Relaxed structures from a DFT study of these cases:
- bis(ethylcyclopentadienyl)ruthenium adsorbed on Ge(100)-(2×1), with one H on each dimer atom
- the reaction Ge-H* + Ru(EtCp)2 → Ge-Ru(EtCp)* + EtCpH (Ru(EtCp)2 = bis(ethylcyclopentadienyl)ruthenium) on Ge(100)-(2×1), with one H on each dimer atom
- the reaction Ru(EtCp)2 → Ru(EtCp)* + EtCp* (with further changes of bonds; Ru(EtCp)2 = bis(ethylcyclopentadienyl)ruthenium) on Ge(100)-(2×1), with one H on each dimer atom

They can include metastable forms and reference structures, such as a clean host or a free molecule. Learned potentials proposed many of the starting structures, and made any amorphous part.

A slab (C14Ge56H42Ru), relaxed in r2SCAN+rVV10 with the first 32 atoms held:
113
Lattice="11.3135 0 0 0 11.3135 0 0 0 32.5" pbc="T T F"
H 3.677 0.848 6.007
H 9.331 0.846 6
H 4.808 1.98 6.007
H 10.467 1.982 6
H 0.846 3.674 6
H 6.505 3.677 6.007
H 1.982 4.811 6
H 7.637 4.808 6.007
H 3.674 6.503 6
H 9.334 6.505 6.007
H 4.811 7.639 6
H 10.465 7.637 6.007
H 0.848 9.334 6.007
H 6.503 9.331 6
H 1.98 10.465 6.007
H 7.639 10.467 6
Ge 2.828 0 6.937
Ge 8.485 0 6.937
Ge 0 2.828 6.937
Ge 5.657 2.828 6.937
Ge 2.828 5.657 6.937
Ge 8.485 5.657 6.937
Ge 0 8.485 6.937
Ge 5.657 8.485 6.937
Ge 1.414 1.414 8.352
Ge 7.071 1.414 8.352
Ge 4.243 4.243 8.352
Ge 9.899 4.243 8.352
Ge 1.414 7.071 8.352
Ge 7.071 7.071 8.352
Ge 4.243 9.899 8.352
Ge 9.899 9.899 8.352
Ge 11.292 0.024 9.755
Ge 2.808 2.849 9.76
Ge 8.509 2.807 9.757
Ge 0.023 5.633 9.76
Ge 5.633 5.679 9.755
Ge 2.85 8.463 9.757
Ge 8.462 8.507 9.758
Ge 5.677 11.293 9.76
Ge 4.242 1.413 11.092
Ge 7.067 4.241 11.078
Ge 9.899 7.071 11.084
Ge 1.417 9.905 11.078
Ge 9.906 1.42 11.252
Ge 1.415 4.239 11.258
Ge 4.237 7.065 11.25
Ge 7.07 9.9 11.254
Ge 5.658 2.831 12.449
Ge 8.479 5.653 12.438
Ge 0.002 8.494 12.435
Ge 2.825 11.311 12.455
Ge 8.491 0.008 12.703
Ge 0.006 2.826 12.725
Ge 2.828 5.652 12.72
Ge 5.648 8.48 12.704
Ge 1.505 1.331 14.026
Ge 6.999 1.497 13.997
Ge 4.326 4.155 14.016
Ge 9.812 4.327 13.999
Ge 7.14 6.985 13.988
Ge 1.324 7.158 13.993
Ge 9.985 9.829 13.99
Ge 4.157 9.967 14.003
Ge 5.148 0.509 15.247
Ge 10.754 6.214 15.231
Ge 8.995 7.973 15.227
Ge 3.393 2.273 15.273
Ge 7.956 3.361 15.267
Ge 6.191 5.127 15.267
Ge 2.295 9.003 15.273
Ge 0.531 10.774 15.274
H 1.991 5.32 16.618
H 5.528 0.134 16.691
H 3.079 2.621 16.732
H 8.331 2.988 16.713
H 5.825 5.507 16.712
H 11.123 5.898 16.684
H 8.623 8.351 16.671
H 2.663 8.61 16.717
H 0.143 11.138 16.719
H 0.753 2.459 17.085
H 10.934 3.782 17.237
C 2.15 5.031 17.647
C 0.318 3.162 17.809
H 9.243 5.86 17.932
H 11.018 8.02 17.904
H 3.873 6.328 18.25
H 10.039 1.83 18.422
C 1.411 4.027 18.36
C 3.16 5.559 18.507
C 10.872 2.376 18.869
C 11.192 7.634 18.899
C 9.181 5.957 19.02
H 7.027 6.259 18.997
H 7.966 7.758 18.988
H 0.205 1.647 19.362
H 9.108 4.941 19.418
Ru 1.198 5.957 19.377
C 7.922 6.745 19.392
C 10.422 6.608 19.54
H 10.472 3.043 19.635
H 1.628 8.843 19.599
C 1.986 3.947 19.671
C 3.057 4.888 19.762
C 0.895 8.077 19.798
H 1.663 3.286 20.46
H 7.819 6.824 20.476
H 3.678 5.06 20.628
C 10.98 6.428 20.848
C 0.762 7.331 21.008
H 10.619 5.73 21.59
H 1.381 7.43 21.887

A slab (C14Ge56H42Ru), relaxed in r2SCAN+rVV10 with the first 32 atoms held:
113
Lattice="11.3135 0 0 0 11.3135 0 0 0 32.5" pbc="T T F"
H 3.677 0.848 6.007
H 9.331 0.846 6
H 4.808 1.98 6.007
H 10.467 1.982 6
H 0.846 3.674 6
H 6.505 3.677 6.007
H 1.982 4.811 6
H 7.637 4.808 6.007
H 3.674 6.503 6
H 9.334 6.505 6.007
H 4.811 7.639 6
H 10.465 7.637 6.007
H 0.848 9.334 6.007
H 6.503 9.331 6
H 1.98 10.465 6.007
H 7.639 10.467 6
Ge 2.828 0 6.937
Ge 8.485 0 6.937
Ge 0 2.828 6.937
Ge 5.657 2.828 6.937
Ge 2.828 5.657 6.937
Ge 8.485 5.657 6.937
Ge 0 8.485 6.937
Ge 5.657 8.485 6.937
Ge 1.414 1.414 8.352
Ge 7.071 1.414 8.352
Ge 4.243 4.243 8.352
Ge 9.899 4.243 8.352
Ge 1.414 7.071 8.352
Ge 7.071 7.071 8.352
Ge 4.243 9.899 8.352
Ge 9.899 9.899 8.352
Ge 11.29 0.022 9.757
Ge 8.507 2.807 9.758
Ge 2.807 2.85 9.758
Ge 0.021 5.635 9.759
Ge 5.635 5.679 9.758
Ge 2.852 8.463 9.757
Ge 8.462 8.508 9.758
Ge 5.679 11.29 9.758
Ge 4.244 1.413 11.084
Ge 7.071 4.243 11.083
Ge 9.897 7.072 11.084
Ge 1.414 9.899 11.079
Ge 9.898 1.414 11.253
Ge 1.414 4.242 11.253
Ge 4.243 7.071 11.254
Ge 7.07 9.899 11.256
Ge 2.825 0 12.442
Ge 5.659 2.827 12.444
Ge 8.482 5.658 12.446
Ge 0.002 8.485 12.441
Ge 8.485 0.001 12.715
Ge -0.001 2.828 12.712
Ge 2.829 5.656 12.711
Ge 5.656 8.484 12.717
Ge 1.495 1.331 14.001
Ge 6.987 1.495 14.005
Ge 4.325 4.159 13.998
Ge 9.816 4.326 14
Ge 7.154 6.99 14.01
Ge 1.332 7.153 13.998
Ge 9.984 9.815 13.998
Ge 4.156 9.983 13.999
Ge 5.122 0.53 15.259
Ge 3.36 2.296 15.257
Ge 7.956 3.361 15.262
Ge 6.184 5.121 15.262
Ge 10.782 6.189 15.257
Ge 9.021 7.957 15.261
Ge 2.294 9.014 15.26
Ge 0.532 10.782 15.26
H 5.694 8.679 16.642
H 5.505 0.136 16.693
H 2.984 2.674 16.701
H 8.345 2.993 16.704
H 5.792 5.484 16.704
H 11.16 5.812 16.701
H 8.646 8.357 16.697
H 2.665 8.627 16.701
H 8.493 11.135 16.723
H 0.156 11.164 16.703
C 5.726 8.647 17.722
C 8.41 11.15 17.801
H 7.274 7.086 18.131
H 6.842 1.388 18.162
H 4.197 10.169 18.326
C 6.562 7.801 18.513
H 9.915 9.622 18.45
C 7.537 0.668 18.565
C 4.935 9.436 18.613
C 9.162 10.349 18.714
Ru 7.042 9.888 18.949
C 6.3 8.062 19.896
C 5.289 9.075 19.948
C 7.735 0.386 19.955
H 5.729 2.393 20.032
H 8.315 6.074 20.03
C 8.746 10.688 20.038
H 5.039 0.816 20.415
H 8.973 7.635 20.52
C 5.685 1.611 20.793
C 8.307 6.825 20.823
H 4.866 9.488 20.853
H 9.128 10.262 20.955
C 7.072 1.068 21.111
C 6.9 7.354 21.071
H 6.243 6.52 21.347
H 7.715 1.891 21.448
H 5.221 2.043 21.681
H 8.712 6.359 21.722
H 7.017 0.364 21.946
H 6.901 8.036 21.926

A slab (C14Ge56H42Ru), relaxed in r2SCAN+rVV10 with the first 32 atoms held:
113
Lattice="11.3135 0 0 0 11.3135 0 0 0 32.5" pbc="T T F"
H 3.677 0.848 6.007
H 9.331 0.846 6
H 4.808 1.98 6.007
H 10.467 1.982 6
H 0.846 3.674 6
H 6.505 3.677 6.007
H 1.982 4.811 6
H 7.637 4.808 6.007
H 3.674 6.503 6
H 9.334 6.505 6.007
H 4.811 7.639 6
H 10.465 7.637 6.007
H 0.848 9.334 6.007
H 6.503 9.331 6
H 1.98 10.465 6.007
H 7.639 10.467 6
Ge 2.828 0 6.937
Ge 8.485 0 6.937
Ge 0 2.828 6.937
Ge 5.657 2.828 6.937
Ge 2.828 5.657 6.937
Ge 8.485 5.657 6.937
Ge 0 8.485 6.937
Ge 5.657 8.485 6.937
Ge 1.414 1.414 8.352
Ge 7.071 1.414 8.352
Ge 4.243 4.243 8.352
Ge 9.899 4.243 8.352
Ge 1.414 7.071 8.352
Ge 7.071 7.071 8.352
Ge 4.243 9.899 8.352
Ge 9.899 9.899 8.352
Ge 11.29 0.024 9.761
Ge 2.805 2.85 9.756
Ge 8.507 2.808 9.76
Ge 0.021 5.632 9.755
Ge 5.636 5.678 9.761
Ge 2.851 8.464 9.757
Ge 8.464 8.507 9.757
Ge 5.681 11.292 9.756
Ge 4.244 1.415 11.078
Ge 7.073 4.243 11.091
Ge 9.897 7.065 11.079
Ge 1.415 9.9 11.084
Ge 9.897 1.417 11.259
Ge 1.406 4.235 11.252
Ge 4.242 7.072 11.253
Ge 7.077 9.906 11.251
Ge 2.832 0.003 12.441
Ge 5.655 2.825 12.446
Ge 11.31 8.478 12.435
Ge 8.49 5.656 12.454
Ge 8.486 0.005 12.722
Ge 11.307 2.829 12.727
Ge 2.821 5.649 12.7
Ge 5.664 8.492 12.703
Ge 1.5 1.328 14.004
Ge 6.983 1.501 14.016
Ge 4.314 4.162 13.992
Ge 9.809 4.324 14.03
Ge 7.156 7.003 13.997
Ge 1.326 7.139 13.987
Ge 9.992 9.816 13.996
Ge 4.173 9.985 13.992
Ge 6.165 5.15 15.242
Ge 2.318 8.991 15.227
Ge 0.562 10.754 15.243
Ge 5.117 0.534 15.271
Ge 3.356 2.304 15.264
Ge 7.916 3.383 15.27
Ge 10.779 6.199 15.276
Ge 9.014 7.969 15.267
H 9.318 0.326 16.632
H 5.48 0.155 16.716
H 2.982 2.695 16.704
H 8.219 3.033 16.731
H 5.792 5.528 16.686
H 11.169 5.84 16.723
H 8.632 8.366 16.705
H 2.692 8.598 16.669
H 0.198 11.067 16.698
H 0.245 1.936 17.183
H 10.444 3.275 17.247
C 9.123 0.611 17.656
C 10.918 2.502 17.867
H 0.686 9.246 18.11
H 2.749 10.555 18.13
H 1.817 0.739 18.166
H 7.368 10.641 18.192
C 9.844 1.604 18.4
C 8.077 0.09 18.476
H 1.253 3.758 18.488
C 2.533 0.134 18.723
H 3.461 0.702 18.814
C 0.445 3.181 18.939
H 9.737 8.085 18.986
C 0.21 9.434 19.06
Ru 9.982 10.959 19.422
H 11.157 3.868 19.536
C 10.326 8.81 19.527
H 0.886 2.445 19.614
C 8.145 0.752 19.739
C 9.232 1.678 19.692
C 0.685 10.33 20.071
C 1.981 11.08 20.093
H 9.539 2.327 20.498
H 7.498 0.577 20.586
H 2.719 10.465 20.624
H 1.854 0.668 20.7
C 10.05 9.315 20.833
C 11.075 10.254 21.163
H 9.209 9.045 21.454
H 11.153 10.811 22.085

A slab (C14Ge56H42Ru), relaxed in r2SCAN+rVV10 with the first 32 atoms held:
113
Lattice="11.3135 0 0 0 11.3135 0 0 0 32.5" pbc="T T F"
H 3.677 0.848 6.007
H 9.331 0.846 6
H 4.808 1.98 6.007
H 10.467 1.982 6
H 0.846 3.674 6
H 6.505 3.677 6.007
H 1.982 4.811 6
H 7.637 4.808 6.007
H 3.674 6.503 6
H 9.334 6.505 6.007
H 4.811 7.639 6
H 10.465 7.637 6.007
H 0.848 9.334 6.007
H 6.503 9.331 6
H 1.98 10.465 6.007
H 7.639 10.467 6
Ge 2.828 0 6.937
Ge 8.485 0 6.937
Ge 0 2.828 6.937
Ge 5.657 2.828 6.937
Ge 2.828 5.657 6.937
Ge 8.485 5.657 6.937
Ge 0 8.485 6.937
Ge 5.657 8.485 6.937
Ge 1.414 1.414 8.352
Ge 7.071 1.414 8.352
Ge 4.243 4.243 8.352
Ge 9.899 4.243 8.352
Ge 1.414 7.071 8.352
Ge 7.071 7.071 8.352
Ge 4.243 9.899 8.352
Ge 9.899 9.899 8.352
Ge 11.292 0.021 9.758
Ge 8.507 2.806 9.76
Ge 2.806 2.851 9.756
Ge 0.023 5.634 9.759
Ge 5.634 5.68 9.756
Ge 2.851 8.462 9.759
Ge 8.463 8.508 9.756
Ge 5.679 11.292 9.759
Ge 4.243 1.418 11.082
Ge 7.068 4.245 11.082
Ge 9.898 7.072 11.081
Ge 1.414 9.898 11.085
Ge 9.902 1.412 11.254
Ge 1.415 4.24 11.254
Ge 4.243 7.069 11.255
Ge 7.074 9.9 11.253
Ge 2.829 0.004 12.441
Ge 5.654 2.835 12.446
Ge 8.483 5.659 12.441
Ge 11.309 8.485 12.445
Ge 8.489 -0.001 12.716
Ge 0.002 2.825 12.715
Ge 2.829 5.652 12.715
Ge 5.662 8.485 12.71
Ge 1.5 1.328 14.008
Ge 6.991 1.502 13.994
Ge 4.325 4.161 14.015
Ge 9.813 4.324 13.993
Ge 7.157 6.991 14.003
Ge 1.33 7.149 13.995
Ge 9.985 9.815 14.012
Ge 4.164 9.983 13.989
Ge 2.308 9.008 15.244
Ge 5.136 0.528 15.251
Ge 3.364 2.289 15.271
Ge 7.952 3.364 15.26
Ge 6.189 5.135 15.267
Ge 10.781 6.178 15.256
Ge 9.02 7.95 15.27
Ge 0.543 10.773 15.267
H 5.548 0.14 16.679
H 2.978 2.656 16.715
H 8.334 2.983 16.701
H 5.816 5.538 16.703
H 11.155 5.765 16.688
H 8.643 8.326 16.715
H 2.721 8.608 16.668
H 0.176 11.143 16.717
H 2.455 6.254 16.962
H 5.213 8.805 17.093
H 3.314 10.57 17.768
C 2.597 6.101 18.023
H 4.202 4.539 18.085
H 0.993 8.442 18.1
C 5.24 8.661 18.165
H 6.809 7.082 18.422
C 3.521 5.187 18.615
H 11.168 7.199 18.562
C 3.508 10.514 18.843
H 5.041 0.744 18.867
C 0.746 7.741 18.904
C 6.088 7.751 18.867
H 3.399 1.358 19.104
C 1.872 6.765 19.069
C 4.435 9.37 19.117
C 4.077 0.534 19.335
Ru 4.009 7.216 19.256
H 2.54 10.338 19.32
C 3.384 5.282 20.032
H 10.966 9.271 19.979
C 0.405 8.506 20.176
C 2.371 6.249 20.31
C 5.814 7.886 20.262
H 4.232 0.514 20.416
C 4.795 8.876 20.414
H 1.291 8.992 20.589
H 3.948 4.723 20.763
H 0.006 7.839 20.943
H 6.289 7.334 21.059
H 2.041 6.546 21.294
H 4.373 9.21 21.351

A slab (C14Ge56H42Ru), relaxed in r2SCAN+rVV10 with the first 32 atoms held:
113
Lattice="11.3135 0 0 0 11.3135 0 0 0 32.5" pbc="T T F"
H 3.677 0.848 6.007
H 9.331 0.846 6
H 4.808 1.98 6.007
H 10.467 1.982 6
H 0.846 3.674 6
H 6.505 3.677 6.007
H 1.982 4.811 6
H 7.637 4.808 6.007
H 3.674 6.503 6
H 9.334 6.505 6.007
H 4.811 7.639 6
H 10.465 7.637 6.007
H 0.848 9.334 6.007
H 6.503 9.331 6
H 1.98 10.465 6.007
H 7.639 10.467 6
Ge 2.828 0 6.937
Ge 8.485 0 6.937
Ge 0 2.828 6.937
Ge 5.657 2.828 6.937
Ge 2.828 5.657 6.937
Ge 8.485 5.657 6.937
Ge 0 8.485 6.937
Ge 5.657 8.485 6.937
Ge 1.414 1.414 8.352
Ge 7.071 1.414 8.352
Ge 4.243 4.243 8.352
Ge 9.899 4.243 8.352
Ge 1.414 7.071 8.352
Ge 7.071 7.071 8.352
Ge 4.243 9.899 8.352
Ge 9.899 9.899 8.352
Ge 11.289 0.024 9.76
Ge 2.806 2.847 9.758
Ge 8.509 2.805 9.761
Ge 0.021 5.631 9.757
Ge 5.634 5.679 9.754
Ge 2.85 8.464 9.757
Ge 8.466 8.509 9.759
Ge 5.681 11.293 9.757
Ge 4.247 1.416 11.085
Ge 7.068 4.244 11.079
Ge 9.899 7.067 11.083
Ge 1.414 9.902 11.084
Ge 4.242 7.07 11.247
Ge 9.901 1.415 11.264
Ge 1.399 4.226 11.253
Ge 7.086 9.916 11.252
Ge 2.829 0.005 12.446
Ge 5.663 2.83 12.447
Ge 8.482 5.651 12.442
Ge 0 8.483 12.441
Ge 8.483 0.023 12.74
Ge 11.295 2.829 12.743
Ge 2.817 5.643 12.688
Ge 5.668 8.497 12.685
Ge 1.495 1.318 14.026
Ge 7.009 1.562 14.042
Ge 4.308 4.159 13.98
Ge 9.752 4.304 14.034
Ge 7.15 7.004 13.974
Ge 1.334 7.132 13.979
Ge 10.001 9.822 14.012
Ge 4.183 9.981 13.977
Ge 5.143 0.529 15.246
Ge 6.142 5.172 15.225
Ge 10.778 6.176 15.238
Ge 9.018 7.953 15.246
Ge 2.348 8.967 15.22
Ge 3.371 2.292 15.264
Ge 0.596 10.717 15.27
Ge 7.909 3.402 15.456
H 9.245 1.025 15.841
H 11.049 3.018 16.2
H 5.654 5.682 16.597
H 5.498 0.123 16.692
H 3.009 2.683 16.713
H 11.163 5.824 16.693
H 8.636 8.318 16.698
H 2.722 8.592 16.668
C 9.671 1.363 16.775
H 0.32 10.991 16.754
C 10.651 2.38 16.978
H 7.308 1.987 17.264
H 8.369 5.8 17.687
Ru 8.54 2.845 17.773
C 9.471 0.793 18.066
C 0.033 2.088 18.232
H 6.154 4.378 18.256
H 8.816 11.268 18.264
C 8.303 4.977 18.384
H 5.436 1.597 18.646
H 0.902 2.624 18.585
C 7.125 4.235 18.699
C 10.647 1.129 18.893
C 9.356 4.51 19.233
H 10.375 4.866 19.221
H 4.659 2.936 19.493
C 5.241 2.023 19.632
C 7.47 3.243 19.671
C 8.854 3.458 20.008
H 11.041 10.745 20.085
C 10.921 0.514 20.22
H 4.625 1.319 20.192
H 1.723 0.951 20.312
C 6.542 2.301 20.372
H 7.073 1.364 20.565
H 9.417 2.865 20.712
H 10.031 0.616 20.858
C 0.83 1.081 20.926
H 0.715 2.151 21.117
H 6.315 2.728 21.357
H 1.001 0.583 21.881

A slab (C14Ge56H42Ru), relaxed in r2SCAN+rVV10 with the first 32 atoms held:
113
Lattice="11.3135 0 0 0 11.3135 0 0 0 32.5" pbc="T T F"
H 3.677 0.848 6.007
H 9.331 0.846 6
H 4.808 1.98 6.007
H 10.467 1.982 6
H 0.846 3.674 6
H 6.505 3.677 6.007
H 1.982 4.811 6
H 7.637 4.808 6.007
H 3.674 6.503 6
H 9.334 6.505 6.007
H 4.811 7.639 6
H 10.465 7.637 6.007
H 0.848 9.334 6.007
H 6.503 9.331 6
H 1.98 10.465 6.007
H 7.639 10.467 6
Ge 2.828 0 6.937
Ge 8.485 0 6.937
Ge 0 2.828 6.937
Ge 5.657 2.828 6.937
Ge 2.828 5.657 6.937
Ge 8.485 5.657 6.937
Ge 0 8.485 6.937
Ge 5.657 8.485 6.937
Ge 1.414 1.414 8.352
Ge 7.071 1.414 8.352
Ge 4.243 4.243 8.352
Ge 9.899 4.243 8.352
Ge 1.414 7.071 8.352
Ge 7.071 7.071 8.352
Ge 4.243 9.899 8.352
Ge 9.899 9.899 8.352
Ge 11.291 0.021 9.757
Ge 8.506 2.807 9.76
Ge 2.806 2.853 9.755
Ge 0.022 5.635 9.758
Ge 5.636 5.678 9.759
Ge 2.852 8.462 9.76
Ge 8.462 8.506 9.756
Ge 5.679 11.29 9.757
Ge 4.244 1.42 11.077
Ge 7.071 4.244 11.089
Ge 9.896 7.069 11.082
Ge 1.414 9.899 11.083
Ge 9.9 1.413 11.253
Ge 1.419 4.247 11.252
Ge 4.245 7.069 11.258
Ge 7.067 9.893 11.252
Ge 2.828 0.01 12.434
Ge 5.655 2.828 12.449
Ge 11.312 8.481 12.441
Ge 8.482 5.661 12.45
Ge 0.004 2.834 12.704
Ge 2.834 5.655 12.721
Ge 5.658 8.481 12.722
Ge 8.481 11.307 12.705
Ge 1.499 1.341 13.993
Ge 6.988 1.487 13.997
Ge 4.333 4.159 14.018
Ge 9.823 4.324 13.994
Ge 7.153 6.984 14.024
Ge 1.333 7.155 14.002
Ge 9.973 9.811 13.993
Ge 4.152 9.988 13.989
Ge 7.971 3.341 15.249
Ge 2.281 9.037 15.242
Ge 0.518 10.794 15.234
Ge 5.127 0.523 15.263
Ge 3.362 2.291 15.269
Ge 6.211 5.102 15.275
Ge 10.788 6.182 15.261
Ge 9.025 7.95 15.27
H 5.274 8.747 16.585
H 5.51 0.13 16.702
H 2.975 2.657 16.715
H 8.351 2.961 16.691
H 5.867 5.44 16.731
H 11.164 5.79 16.701
H 8.669 8.331 16.716
H 2.652 8.727 16.695
H 0.141 11.172 16.68
H 3.565 6.822 17.421
C 5.309 8.229 17.533
C 4.4 7.22 17.979
H 0.331 8.885 18.224
H 2.113 10.52 18.202
H 1.362 7.463 18.379
H 7.097 9.131 18.532
H 4.502 4.124 18.588
C 6.279 8.428 18.561
H 4.353 0.508 18.924
C 0.599 8.057 18.885
H 11.022 7.438 19.013
C 2.666 10.361 19.116
C 4.796 6.792 19.284
Ru 4.304 8.922 19.342
C 3.852 11.057 19.499
C 4.714 4.313 19.643
C 5.964 7.543 19.637
H 5.796 4.266 19.777
H 3.087 5.705 19.924
C 4.171 5.682 20.066
H 4.26 3.511 20.229
C 1.112 8.558 20.229
C 2.326 9.43 20.151
H 6.506 7.456 20.568
H 0.315 9.121 20.731
C 4.258 10.563 20.775
H 1.337 7.707 20.879
H 4.353 5.843 21.132
C 3.318 9.563 21.174
H 5.123 10.883 21.335
H 3.346 8.996 22.093

A molecule (C7H10), relaxed in r2SCAN+rVV10:
17
C7H10
H 1.558 0.135 -0.134
C 0.485 -0.717 1.5
C 0.511 -0.053 0.156
C -0.227 1.296 0.124
C -0.135 2.001 -1.222
C -0.062 -1.107 -0.746
C -0.363 -2.199 -0.02
C -0.024 -1.956 1.38
H 0.822 -0.237 2.408
H -1.273 1.121 0.391
H 0.194 1.937 0.904
H -0.597 1.41 -2.015
H 0.905 2.179 -1.502
H -0.643 2.966 -1.193
H -0.194 -0.986 -1.811
H -0.789 -3.119 -0.398
H -0.168 -2.67 2.18

A slab (C14Ge56H42Ru), relaxed in r2SCAN+rVV10 with the first 32 atoms held:
113
Lattice="11.3135 0 0 0 11.3135 0 0 0 32.5" pbc="T T F"
H 3.677 0.848 6.007
H 9.331 0.846 6
H 4.808 1.98 6.007
H 10.467 1.982 6
H 0.846 3.674 6
H 6.505 3.677 6.007
H 1.982 4.811 6
H 7.637 4.808 6.007
H 3.674 6.503 6
H 9.334 6.505 6.007
H 4.811 7.639 6
H 10.465 7.637 6.007
H 0.848 9.334 6.007
H 6.503 9.331 6
H 1.98 10.465 6.007
H 7.639 10.467 6
Ge 2.828 0 6.937
Ge 8.485 0 6.937
Ge 0 2.828 6.937
Ge 5.657 2.828 6.937
Ge 2.828 5.657 6.937
Ge 8.485 5.657 6.937
Ge 0 8.485 6.937
Ge 5.657 8.485 6.937
Ge 1.414 1.414 8.352
Ge 7.071 1.414 8.352
Ge 4.243 4.243 8.352
Ge 9.899 4.243 8.352
Ge 1.414 7.071 8.352
Ge 7.071 7.071 8.352
Ge 4.243 9.899 8.352
Ge 9.899 9.899 8.352
Ge 11.3 5.646 9.746
Ge 11.291 0.026 9.753
Ge 2.833 2.84 9.763
Ge 8.517 2.799 9.763
Ge 5.634 5.674 9.756
Ge 2.851 8.474 9.754
Ge 8.469 8.488 9.763
Ge 5.67 11.309 9.767
Ge 7.073 4.234 11.086
Ge 9.869 7.042 11.138
Ge 1.419 9.919 11.082
Ge 4.286 1.45 11.154
Ge 1.385 4.239 11.174
Ge 4.235 7.068 11.228
Ge 7.071 9.892 11.22
Ge 9.917 1.412 11.263
Ge 11.307 8.499 12.434
Ge 2.84 0.015 12.467
Ge 8.459 5.578 12.526
Ge 5.73 2.867 12.56
Ge 2.739 5.672 12.609
Ge 0.053 2.84 12.695
Ge 5.687 8.452 12.671
Ge 8.477 11.299 12.681
Ge 4.223 4.258 13.909
Ge 4.179 9.92 13.947
Ge 9.875 4.274 14.038
Ge 7.145 6.971 14.036
Ge 1.328 7.164 13.974
Ge 9.985 9.833 13.985
Ge 1.53 1.368 14.056
Ge 7.066 1.463 14.066
Ge 5.168 0.427 15.195
Ge 10.784 6.21 15.234
Ge 2.308 9.017 15.233
Ge 3.495 2.265 15.264
Ge 5.373 5.89 15.34
H 4.429 7.135 15.295
Ge 9.02 7.972 15.253
Ge 0.541 10.78 15.257
Ge 8.713 2.646 15.456
H 9.771 1.572 15.786
H 5.499 3.263 16.433
Ru 4.178 4.157 16.562
H 5.474 0.041 16.656
H 11.177 5.902 16.689
H 8.677 8.342 16.709
H 2.687 8.649 16.682
H 0.143 11.1 16.71
H 7.493 4.152 17.096
H 2.032 6.263 17.057
C 8.181 3.326 17.283
H 3.032 0.775 17.44
H 1.366 3.687 17.413
C 2.62 5.519 17.568
H 6.696 1.665 17.696
C 2.284 4.152 17.742
H 10.087 4.446 17.798
C 7.634 2.131 17.96
C 9.44 3.605 18.002
H 1.53 1.431 18.096
C 3.9 5.726 18.152
H 4.431 6.665 18.181
C 2.528 1.078 18.361
C 3.345 3.5 18.478
C 4.351 4.493 18.712
C 8.52 1.724 18.905
C 9.644 2.642 18.944
H 2.41 0.183 18.975
C 3.328 2.139 19.102
H 4.359 1.806 19.247
H 5.277 4.332 19.244
H 8.421 0.846 19.53
H 0.237 3.266 19.649
H 11.232 1.548 19.843
C 10.775 2.542 19.914
H 2.904 2.26 20.109
C 10.324 2.777 21.358
H 9.897 3.775 21.468
H 9.559 2.055 21.651
H 11.161 2.683 22.052

A slab (C7Ge56H32Ru), relaxed in r2SCAN+rVV10 with the first 32 atoms held:
96
Lattice="11.3135 0 0 0 11.3135 0 0 0 32.5" pbc="T T F"
H 3.677 0.848 6.007
H 9.331 0.846 6
H 4.808 1.98 6.007
H 10.467 1.982 6
H 0.846 3.674 6
H 6.505 3.677 6.007
H 1.982 4.811 6
H 7.637 4.808 6.007
H 3.674 6.503 6
H 9.334 6.505 6.007
H 4.811 7.639 6
H 10.465 7.637 6.007
H 0.848 9.334 6.007
H 6.503 9.331 6
H 1.98 10.465 6.007
H 7.639 10.467 6
Ge 2.828 0 6.937
Ge 8.485 0 6.937
Ge 0 2.828 6.937
Ge 5.657 2.828 6.937
Ge 2.828 5.657 6.937
Ge 8.485 5.657 6.937
Ge 0 8.485 6.937
Ge 5.657 8.485 6.937
Ge 1.414 1.414 8.352
Ge 7.071 1.414 8.352
Ge 4.243 4.243 8.352
Ge 9.899 4.243 8.352
Ge 1.414 7.071 8.352
Ge 7.071 7.071 8.352
Ge 4.243 9.899 8.352
Ge 9.899 9.899 8.352
Ge 5.682 11.291 9.744
Ge 11.295 0.014 9.76
Ge 8.518 2.784 9.753
Ge 2.805 2.853 9.753
Ge 0.011 5.668 9.784
Ge 5.635 5.676 9.751
Ge 2.831 8.464 9.767
Ge 8.478 8.504 9.755
Ge 4.258 1.422 11.066
Ge 7.08 4.228 11.053
Ge 1.394 9.896 11.119
Ge 1.403 4.234 11.245
Ge 4.231 7.063 11.238
Ge 9.933 7.152 11.153
Ge 7.085 9.903 11.218
Ge 9.889 1.375 11.263
Ge 5.665 2.832 12.436
Ge 8.511 5.636 12.386
Ge 2.87 11.294 12.417
Ge 5.692 8.468 12.644
Ge 11.264 8.632 12.626
Ge 0.007 2.785 12.697
Ge 2.81 5.653 12.698
Ge 8.474 11.271 12.738
Ge 7.131 6.924 13.907
Ge 4.25 9.973 13.946
Ge 1.52 1.283 13.974
Ge 7.004 1.5 13.994
Ge 4.301 4.148 13.976
Ge 9.84 4.309 13.951
Ge 1.335 7.159 14.007
Ge 9.834 9.9 14.328
Ge 5.141 0.536 15.241
Ge 3.36 2.281 15.232
Ge 7.954 3.399 15.202
Ge 6.159 5.123 15.204
Ge 10.791 6.147 15.24
Ge 8.947 7.809 15.23
Ge 2.497 8.919 15.251
Ge 0.873 10.76 15.507
Ru 10.169 11.269 16.485
H 5.479 0.136 16.691
H 2.99 2.654 16.68
H 8.339 3.14 16.663
H 5.828 5.53 16.652
H 11.131 5.754 16.69
H 8.463 7.903 16.687
H 2.931 8.52 16.675
H 0.033 2.853 17.108
H 7.59 9.961 17.089
H 7.639 1.288 17.461
C 8.39 10.52 17.549
C 8.416 0.599 17.749
H 9.897 8.93 18.087
C 9.628 9.974 18.053
C 0.107 2.786 18.197
C 9.665 0.96 18.37
H 0.909 2.082 18.427
H 9.307 3.044 18.538
H 0.392 3.767 18.58
C 10.388 11.061 18.598
C 10.092 2.331 18.798
H 0.039 10.98 19.077
H 10.166 2.339 19.892
